| formula | space group | method | result |
|---|---|---|---|
| double perovskite IrLa$_2$NaO$_6$ | - | DFT (r2SCAN) | Na RMS displacement per axis at 298 K 0.088 angstrom; La RMS displacement per axis at 298 K 0.081 angstrom; Ir RMS displacement per axis at 298 K 0.061 angstrom; O RMS displacement per axis at 298 K 0.092 angstrom |
| MgSr | Pm$\bar{3}$m, #221 | DFT (r2SCAN) | Sr RMS displacement per axis at 298 K 0.139 angstrom; Mg RMS displacement per axis at 298 K 0.170 angstrom |
| rubidium niobate | P4mm, #99 | DFT (r2SCAN) | Rb RMS displacement per axis at 298 K 0.114 angstrom; Nb RMS displacement per axis at 298 K 0.083 angstrom; O RMS displacement per axis at 298 K 0.114 angstrom |
| In$_2$BP$_3$O$_{12}$ | P6$_3$/m, #176 | DFT (r2SCAN) | In RMS displacement per axis at 298 K 0.079 angstrom; B RMS displacement per axis at 298 K 0.080 angstrom; P RMS displacement per axis at 298 K 0.074 angstrom; O RMS displacement per axis at 298 K 0.105 angstrom |
| SrIrIn2 | Cmcm | DFT (r2SCAN) | Sr RMS displacement per axis at 298 K 0.105 angstrom; Ir RMS displacement per axis at 298 K 0.091 angstrom; In RMS displacement per axis at 298 K 0.098 angstrom |
| PdTl$_2$Rb$_2$O$_6$ | C2/m, #12 | DFT (r2SCAN) | Rb RMS displacement per axis at 298 K 0.130 angstrom; Tl RMS displacement per axis at 298 K 0.084 angstrom; Pd RMS displacement per axis at 298 K 0.070 angstrom; O RMS displacement per axis at 298 K 0.091 angstrom |
| half-Heusler BiNiMg | F$\bar{4}$3m, #216 | DFT (r2SCAN) | Mg RMS displacement per axis at 298 K 0.101 angstrom; Ni RMS displacement per axis at 298 K 0.092 angstrom; Bi RMS displacement per axis at 298 K 0.081 angstrom |
| nickel orthotitanate | Fd$\bar{3}$m, #227 | r²SCAN+U | Ni RMS displacement per axis at 298 K 0.064 angstrom; Ti RMS displacement per axis at 298 K 0.059 angstrom; O RMS displacement per axis at 298 K 0.074 angstrom |
| Ir$_2$YBa$_3$O$_9$ | P6$_3$/mmc, #194 | DFT (r2SCAN) | Ba RMS displacement per axis at 298 K 0.094 angstrom; Y RMS displacement per axis at 298 K 0.062 angstrom; Ir RMS displacement per axis at 298 K 0.057 angstrom; O RMS displacement per axis at 298 K 0.095 angstrom |
| EuPS3 | P21/c | DFT (r2SCAN) | Eu RMS displacement per axis at 298 K 0.116 angstrom; P RMS displacement per axis at 298 K 0.097 angstrom; S RMS displacement per axis at 298 K 0.115 angstrom |
| Sc$_2$MnSe$_2$S$_2$ | Cm, #8 | DFT (r2SCAN) | Mn RMS displacement per axis at 298 K 0.112 angstrom; Sc RMS displacement per axis at 298 K 0.089 angstrom; Se RMS displacement per axis at 298 K 0.086 angstrom; S RMS displacement per axis at 298 K 0.088 angstrom |
| Zn$_4$RbP$_3$ | P4/mmm, #123 | DFT (r2SCAN) | Rb RMS displacement per axis at 298 K 0.152 angstrom; Zn RMS displacement per axis at 298 K 0.120 angstrom; P RMS displacement per axis at 298 K 0.101 angstrom |